Computed values

According to DFT (r2SCAN), FeLiS2 (I222) has a magnetic moment of 0.00 Bohr magnetons per atom.